Relaxed structures from a DFT study of Mg on Al's site at the Al core of the 30° Shockley partial in AlAs (F-43m)

They can include metastable forms and reference structures, such as a clean host or a free molecule. Learned potentials proposed many of the starting structures, and made any amorphous part.

The defect in the dipole's cell (Al287As288Mg, charge +1), relaxed in r2SCAN:
576
Lattice="21.4726 -19.6914 0.9582 20.3661 19.6914 -0.876 0 0 16.0645" pbc="T T T"
As 12.513 9.416 -0.374
Al 14.85 10.225 -0.255
Al 28.768 10.238 -0.313
As 17.217 6.142 -0.202
As 24.186 6.133 -0.167
Al 19.54 6.953 -0.168
Al 26.495 6.954 -0.224
As 19.513 9.41 -0.188
As 26.464 9.408 -0.233
Al 21.832 10.225 -0.182
As 14.875 12.689 -0.234
As 21.833 12.683 -0.153
Al 17.208 13.508 -0.161
Al 24.147 13.5 -0.182
As 21.945 2.856 -0.081
Al 17.286 3.687 -0.133
Al 24.252 3.677 -0.103
As 17.271 15.971 -0.078
As 24.17 15.959 -0.109
Al 19.608 16.806 -0.053
Al 15.239 0.417 0.042
Al 22.072 0.401 0.047
As 12.994 -0.46 0.126
As 19.764 -0.415 0.057
Al 26.91 -2.875 0.245
Al 13.016 -2.923 0.278
As 29.343 -6.958 0.391
As 31.706 -3.599 0.394
Al 10.744 -6.306 0.46
Al 31.671 -6.091 0.483
As 10.779 -3.895 0.466
As 8.401 -7.012 0.59
Al 6.102 -2.899 0.704
Al 34.098 -2.88 0.777
As 6.151 -0.427 0.844
Al 3.912 0.445 0.947
As 34.441 -0.474 1.073
As 41.282 -0.423 1.054
Al 38.985 0.412 1.108
Mg 32.21 0.622 1.212
As 4.237 2.887 1.197
Al 6.598 3.685 1.267
Al 34.573 3.794 1.428
As 6.654 6.145 1.371
As 34.609 6.233 1.489
As 32.28 3.086 1.64
Al 9 6.93 1.555
Al 11.345 10.255 1.613
As 11.441 2.819 1.664
As 13.707 6.138 1.711
Al 29.955 7.013 1.664
As 29.94 9.457 1.68
As 9.598 -0.614 1.752
Al 13.764 3.679 1.786
Al 27.705 3.699 1.831
As 20.706 6.134 1.848
As 27.661 6.154 1.78
Al 23.021 6.95 1.839
Al 16.039 6.952 1.793
As 16.022 9.413 1.766
As 22.991 9.406 1.822
Al 18.35 10.227 1.818
Al 25.305 10.221 1.783
As 18.365 12.688 1.847
As 25.298 12.676 1.81
As 18.457 2.861 1.898
As 25.415 2.857 1.912
Al 20.774 3.678 1.913
Al 20.688 13.508 1.866
As 20.741 15.968 1.946
Al 23.061 16.803 1.926
Al 25.564 0.402 2.042
As 16.306 -0.414 2.104
As 23.261 -0.422 2.061
As 30.116 -0.439 2.08
Al 11.787 0.404 2.053
Al 18.609 0.409 2.062
As 18.767 -16.816 2.185
Al 21.083 -15.985 2.154
As 21.146 -13.525 2.237
Al 23.469 -12.709 2.249
As 21.083 -3.689 2.186
Al 16.439 -2.87 2.211
Al 23.399 -2.877 2.195
Al 16.549 -12.667 2.29
As 16.54 -10.218 2.323
As 23.49 -10.249 2.28
Al 18.854 -9.411 2.28
Al 25.817 -9.439 2.327
As 18.826 -6.956 2.266
As 25.807 -6.979 2.302
Al 14.182 -6.163 2.346
Al 21.143 -6.145 2.252
As 14.14 -3.705 2.306
As 28.095 -3.712 2.289
Al 30.412 -2.851 2.33
Al 28.134 -6.167 2.375
Al 9.565 -3.014 2.392
As 30.494 -10.284 2.472
Al 11.895 -9.446 2.458
As 11.881 -7 2.492
As 32.836 -6.956 2.521
Al 7.239 -6.204 2.608
Al 35.182 -6.179 2.727
As 7.254 -3.754 2.662
Al 7.501 0.415 2.731
As 35.235 -3.716 2.808
Al 37.585 -2.887 2.893
As 2.845 -0.424 2.965
Al 0.556 0.42 3.019
As 37.788 -0.424 3.095
Al 35.506 0.441 3.099
As 7.82 2.824 3.261
As 35.675 2.893 3.406
Al 33.438 6.998 3.52
Al 10.19 3.589 3.605
Al 31.101 3.804 3.635
As 10.182 6.073 3.592
As 12.513 9.412 3.644
As 31.11 6.238 3.668
Al 12.511 6.936 3.697
Al 28.776 10.252 3.698
As 14.945 2.857 3.834
As 17.212 6.132 3.815
As 24.188 6.137 3.847
Al 19.537 6.948 3.849
Al 26.495 6.965 3.79
As 19.515 9.408 3.828
As 26.469 9.42 3.782
Al 14.848 10.226 3.764
Al 21.836 10.226 3.834
As 14.87 12.693 3.787
Al 24.164 13.509 3.834
As 21.945 2.857 3.932
As 28.852 2.887 3.852
Al 17.276 3.675 3.888
Al 24.248 3.682 3.909
As 21.847 12.687 3.862
Al 17.203 13.507 3.855
As 17.259 15.97 3.938
As 24.219 15.974 3.905
Al 28.97 0.436 4.015
Al 19.592 16.802 3.963
As 19.794 -0.42 4.063
As 26.696 -0.426 4.093
Al 15.085 0.409 4.08
Al 22.09 0.403 4.052
As 22.225 -16.811 4.158
Al 17.623 -15.979 4.206
Al 24.556 -15.983 4.172
As 17.608 -3.695 4.215
As 24.577 -3.698 4.226
Al 19.914 -2.875 4.186
As 12.748 -0.428 4.189
As 17.675 -13.519 4.286
As 24.627 -13.524 4.261
Al 19.991 -12.7 4.253
Al 26.96 -12.713 4.328
As 20.003 -10.24 4.286
As 26.993 -10.249 4.349
Al 15.376 -9.425 4.344
Al 22.324 -9.426 4.285
As 15.354 -6.973 4.338
As 22.307 -6.967 4.269
Al 17.663 -6.151 4.277
Al 24.631 -6.158 4.297
Al 12.958 -2.882 4.299
Al 26.899 -2.881 4.262
As 13.069 -10.253 4.434
As 29.336 -6.963 4.409
As 31.676 -3.621 4.405
Al 29.328 -9.439 4.457
Al 10.689 -6.145 4.484
Al 31.666 -6.112 4.501
As 10.646 -3.656 4.496
As 8.394 -6.989 4.604
Al 6.175 -2.898 4.716
Al 34.04 -2.888 4.799
As 6.439 -0.433 4.81
Al 4.098 0.413 4.934
As 34.303 -0.416 5.108
As 41.208 -0.425 5.075
Al 38.918 0.421 5.128
As 4.269 2.869 5.205
Al 6.617 3.675 5.267
As 6.664 6.139 5.376
Al 34.595 3.766 5.453
As 34.588 6.207 5.517
Al 32.234 0.67 5.606
Al 9.005 6.93 5.565
Al 11.347 10.257 5.629
As 11.398 2.789 5.705
As 32.262 3.049 5.661
As 13.695 6.119 5.731
Al 29.943 7.022 5.684
As 29.935 9.462 5.692
Al 13.742 3.653 5.812
As 27.652 6.16 5.796
Al 16.031 6.942 5.808
As 16.02 9.404 5.779
As 22.991 9.403 5.839
Al 18.349 10.223 5.832
Al 25.304 10.216 5.8
As 25.294 12.67 5.831
As 18.464 2.86 5.912
As 25.4 2.86 5.928
Al 20.779 3.676 5.93
Al 27.686 3.708 5.852
As 20.709 6.132 5.863
Al 23.023 6.947 5.855
As 18.367 12.685 5.858
Al 20.691 13.507 5.876
As 20.747 15.969 5.949
Al 23.067 16.808 5.926
Al 18.624 0.407 6.047
As 16.327 -0.421 6.058
As 23.225 -0.428 6.086
As 30.163 -0.418 6.072
Al 25.514 0.404 6.069
As 18.748 -16.812 6.204
Al 21.071 -15.982 6.173
As 21.075 -3.695 6.209
Al 16.439 -2.876 6.21
Al 23.39 -2.881 6.215
As 21.14 -13.523 6.255
Al 16.536 -12.683 6.311
Al 23.464 -12.7 6.267
As 16.531 -10.231 6.346
As 23.49 -10.241 6.297
Al 18.846 -9.419 6.3
Al 25.819 -9.431 6.346
As 18.82 -6.963 6.289
As 25.814 -6.968 6.32
Al 14.185 -6.169 6.346
Al 21.136 -6.152 6.272
As 14.142 -3.713 6.283
As 28.108 -3.684 6.309
Al 11.66 0.39 6.272
Al 11.894 -9.452 6.44
As 11.883 -7.007 6.437
Al 28.144 -6.153 6.395
Al 30.444 -2.874 6.371
As 30.497 -10.284 6.487
As 32.835 -6.954 6.541
Al 7.235 -6.216 6.637
Al 9.538 -3.011 6.629
Al 35.175 -6.156 6.741
As 7.233 -3.77 6.716
As 35.215 -3.682 6.827
Al 37.576 -2.885 6.908
As 2.869 -0.416 6.906
Al 0.571 0.42 6.98
Al 7.373 0.441 6.951
As 37.729 -0.419 7.115
Al 35.436 0.447 7.224
As 9.544 -0.606 7.252
As 7.784 2.86 7.298
As 35.659 2.896 7.452
Al 33.427 7.014 7.549
Al 10.168 3.608 7.636
As 10.175 6.086 7.611
Al 31.085 3.797 7.71
As 31.106 6.234 7.672
Al 12.509 6.94 7.713
As 12.514 9.416 7.66
Al 28.767 10.238 7.716
As 14.968 2.858 7.848
As 17.218 6.139 7.83
Al 26.491 6.955 7.816
As 19.514 9.408 7.843
As 26.463 9.408 7.801
Al 14.85 10.23 7.774
As 14.875 12.698 7.79
Al 24.149 13.499 7.85
As 28.835 2.891 7.861
Al 17.287 3.685 7.9
Al 24.25 3.677 7.937
As 24.184 6.133 7.867
Al 19.542 6.951 7.864
Al 21.834 10.223 7.85
As 21.836 12.681 7.878
Al 17.21 13.509 7.865
As 17.272 15.972 7.942
As 24.173 15.957 7.921
Al 28.959 0.447 8.04
As 21.943 2.854 7.954
Al 19.608 16.806 7.97
As 19.76 -0.417 8.09
As 26.689 -0.424 8.078
Al 15.24 0.416 8.074
Al 22.067 0.399 8.082
As 22.231 -16.812 8.162
Al 17.613 -15.982 8.231
Al 24.564 -15.985 8.174
As 17.59 -3.689 8.233
As 24.577 -3.698 8.241
Al 19.901 -2.872 8.204
As 12.996 -0.461 8.158
As 17.669 -13.522 8.306
As 24.63 -13.526 8.267
Al 19.987 -12.702 8.271
Al 26.966 -12.722 8.338
As 20.003 -10.243 8.303
Al 22.324 -9.427 8.303
As 22.308 -6.968 8.286
Al 24.631 -6.157 8.314
Al 17.651 -6.147 8.295
Al 13.016 -2.923 8.311
Al 26.897 -2.876 8.285
As 26.995 -10.254 8.363
Al 15.365 -9.42 8.363
As 15.338 -6.964 8.358
As 29.338 -6.961 8.427
As 31.69 -3.617 8.438
As 13.049 -10.226 8.451
Al 29.329 -9.439 8.472
Al 10.744 -6.307 8.492
Al 31.668 -6.106 8.521
As 10.779 -3.896 8.498
As 8.401 -7.013 8.621
Al 6.104 -2.899 8.735
Al 34.046 -2.824 8.84
As 6.155 -0.427 8.872
Al 3.918 0.446 8.972
As 41.261 -0.42 9.065
Al 38.958 0.415 9.114
As 34.182 -0.365 9.188
As 4.24 2.888 9.228
Al 6.6 3.686 9.299
As 6.656 6.146 9.403
Al 34.543 3.761 9.495
As 34.585 6.205 9.534
Al 9.001 6.932 9.588
Al 11.347 10.258 9.647
As 11.442 2.818 9.697
As 32.234 3.027 9.677
As 13.708 6.138 9.743
Al 29.948 7.019 9.701
As 29.937 9.461 9.708
As 9.599 -0.614 9.784
Al 13.765 3.679 9.819
As 27.659 6.149 9.817
Al 16.04 6.952 9.822
As 16.023 9.412 9.792
Al 18.351 10.227 9.848
Al 25.304 10.221 9.818
As 25.298 12.677 9.843
As 18.459 2.861 9.932
Al 27.713 3.692 9.899
As 20.706 6.133 9.882
Al 23.022 6.949 9.875
As 22.991 9.406 9.856
As 18.366 12.688 9.874
Al 20.689 13.508 9.894
As 30.075 -0.434 10.026
As 25.417 2.858 9.951
Al 20.775 3.677 9.95
As 20.742 15.969 9.97
Al 23.062 16.804 9.954
As 16.307 -0.415 10.138
As 23.252 -0.424 10.098
Al 11.788 0.404 10.085
Al 18.61 0.409 10.097
Al 25.552 0.403 10.089
As 18.757 -16.817 10.214
Al 21.077 -15.985 10.183
As 21.079 -3.692 10.22
Al 16.439 -2.871 10.244
Al 23.395 -2.879 10.232
As 21.143 -13.526 10.268
Al 16.53 -12.684 10.329
Al 23.467 -12.708 10.281
As 23.49 -10.248 10.313
Al 18.846 -9.419 10.314
As 18.822 -6.963 10.299
As 25.809 -6.974 10.336
Al 21.139 -6.149 10.286
As 14.14 -3.705 10.338
As 28.094 -3.697 10.327
Al 32.208 0.675 10.344
As 16.531 -10.231 10.357
Al 25.818 -9.436 10.36
Al 14.181 -6.163 10.379
Al 28.137 -6.158 10.411
Al 9.565 -3.014 10.424
Al 30.414 -2.846 10.372
As 30.496 -10.281 10.505
Al 11.894 -9.447 10.492
As 11.88 -7 10.524
As 32.841 -6.952 10.557
Al 7.238 -6.203 10.639
Al 35.185 -6.163 10.748
As 7.253 -3.753 10.694
As 35.243 -3.697 10.822
Al 7.501 0.415 10.763
Al 37.599 -2.886 10.917
As 2.849 -0.423 10.984
Al 0.561 0.421 11.028
As 37.817 -0.429 11.104
Al 35.52 0.385 11.183
As 7.82 2.824 11.293
As 35.668 2.861 11.451
Al 10.189 3.59 11.637
As 10.182 6.073 11.624
Al 33.434 7.005 11.567
Al 31.144 3.833 11.729
As 31.105 6.264 11.698
Al 12.511 6.936 11.729
As 12.514 9.413 11.677
Al 28.774 10.257 11.728
As 17.211 6.134 11.847
Al 26.498 6.962 11.829
As 26.47 9.418 11.815
Al 14.85 10.224 11.788
As 14.874 12.688 11.804
As 14.944 2.857 11.867
As 28.894 2.865 11.89
Al 17.276 3.676 11.92
As 24.19 6.137 11.882
Al 19.537 6.95 11.882
As 19.514 9.41 11.86
Al 21.835 10.228 11.867
As 21.844 12.69 11.895
Al 17.206 13.505 11.883
Al 24.162 13.511 11.866
As 24.215 15.976 11.937
As 21.95 2.858 11.968
Al 24.255 3.68 11.951
As 17.268 15.966 11.963
Al 19.598 16.802 11.989
As 19.796 -0.419 12.099
As 26.709 -0.421 12.123
Al 15.085 0.41 12.112
Al 22.093 0.404 12.092
Al 29.012 0.395 12.085
As 22.226 -16.81 12.182
Al 17.607 -15.987 12.238
Al 24.557 -15.981 12.2
As 17.609 -3.694 12.248
Al 19.914 -2.874 12.219
As 12.748 -0.427 12.222
As 17.671 -13.524 12.319
As 24.629 -13.522 12.291
Al 19.988 -12.702 12.285
As 20.003 -10.241 12.318
Al 22.324 -9.426 12.318
As 22.308 -6.966 12.302
Al 24.632 -6.156 12.331
Al 17.663 -6.15 12.309
As 24.578 -3.697 12.26
Al 12.958 -2.881 12.331
Al 26.899 -2.872 12.305
Al 26.963 -12.709 12.36
As 26.997 -10.244 12.38
Al 15.377 -9.423 12.378
As 15.355 -6.971 12.371
As 29.346 -6.95 12.441
As 31.708 -3.589 12.434
As 13.071 -10.247 12.467
Al 29.332 -9.429 12.489
Al 10.688 -6.143 12.515
Al 31.675 -6.084 12.53
As 10.645 -3.654 12.529
As 8.392 -6.985 12.635
Al 6.173 -2.898 12.748
Al 34.094 -2.857 12.837
As 6.434 -0.432 12.842
Al 32.303 0.681 12.944
Al 4.093 0.414 12.963
As 41.246 -0.427 13.089
Al 38.967 0.422 13.132
As 34.449 -0.443 13.23
As 4.267 2.87 13.235
Al 6.615 3.675 13.298
As 6.664 6.139 13.407
Al 34.582 3.763 13.493
As 34.6 6.209 13.551
Al 9.005 6.931 13.596
As 11.397 2.789 13.737
As 32.291 3.015 13.71
Al 29.94 7.038 13.712
As 29.933 9.476 13.723
Al 11.346 10.261 13.66
Al 13.741 3.654 13.845
As 13.695 6.119 13.764
As 27.659 6.148 13.828
Al 16.03 6.944 13.84
As 16.018 9.406 13.81
Al 25.303 10.218 13.832
As 18.463 2.862 13.944
Al 27.721 3.687 13.886
As 20.708 6.134 13.896
Al 23.023 6.949 13.888
As 22.99 9.405 13.871
Al 18.347 10.225 13.865
As 18.364 12.687 13.892
As 25.292 12.672 13.864
Al 20.688 13.51 13.909
As 25.42 2.86 13.963
Al 20.778 3.678 13.962
As 20.743 15.971 13.984
Al 23.063 16.81 13.96
As 16.327 -0.42 14.09
As 23.241 -0.424 14.121
As 30.321 -0.348 14.105
Al 18.624 0.41 14.08
Al 25.537 0.404 14.103
As 18.758 -16.809 14.227
Al 21.075 -15.979 14.199
As 21.079 -3.692 14.242
Al 16.44 -2.874 14.243
Al 23.394 -2.878 14.248
As 21.146 -13.52 14.283
Al 16.54 -12.679 14.344
Al 23.468 -12.697 14.297
As 23.495 -10.237 14.328
Al 18.85 -9.416 14.332
As 18.823 -6.96 14.321
Al 21.139 -6.148 14.304
As 14.142 -3.711 14.315
As 28.133 -3.667 14.337
Al 11.658 0.39 14.304
As 16.536 -10.226 14.379
Al 25.824 -9.424 14.377
As 25.823 -6.96 14.351
Al 14.186 -6.166 14.378
Al 28.153 -6.136 14.425
Al 30.465 -2.8 14.383
As 30.497 -10.282 14.517
Al 11.894 -9.445 14.472
As 11.883 -7.001 14.469
As 32.837 -6.949 14.57
Al 7.234 -6.216 14.67
As 7.231 -3.77 14.749
Al 9.536 -3.011 14.662
Al 35.188 -6.183 14.766
As 35.252 -3.728 14.84
Al 37.599 -2.888 14.939
As 2.87 -0.415 14.941
Al 0.573 0.421 15.017
Al 7.367 0.44 14.985
As 37.87 -0.434 15.136
Al 35.602 0.42 15.221
As 9.54 -0.605 15.284
As 7.781 2.859 15.33
As 35.692 2.886 15.473
As 10.174 6.086 15.643
Al 33.433 7.026 15.571
Al 10.166 3.608 15.667
Al 31.131 3.822 15.725
As 31.109 6.257 15.691
Al 12.508 6.94 15.745
As 14.966 2.859 15.88
As 28.877 2.882 15.9
As 26.73 -0.421 16.108
Al 29.023 0.422 16.074
As 22.231 -16.81 16.193
Al 24.563 -15.985 16.206
Al 19.903 -2.869 16.235
Al 17.627 -15.977 16.259
As 17.684 -13.517 16.335
As 24.631 -13.525 16.299
Al 19.996 -12.697 16.302
As 20.01 -10.238 16.334
Al 22.329 -9.423 16.334
As 22.313 -6.965 16.317
Al 24.636 -6.153 16.344
Al 17.654 -6.143 16.326
As 17.592 -3.686 16.265
As 24.586 -3.694 16.271
Al 26.967 -12.721 16.369
As 26.997 -10.253 16.394
Al 15.37 -9.413 16.393
As 15.341 -6.958 16.389
As 13.053 -10.215 16.481
Al 29.331 -9.436 16.502
